Calculated properties

At the r²SCAN-L level, Mg2Hf3TiO10 (space group Cm) (remark: doubtful: it includes the strain energy of another functional's geometry) shows an E_mix (ref. MgTi2O5 and MgHf2O5, both Cmcm) of 10.02 meV atom⁻¹.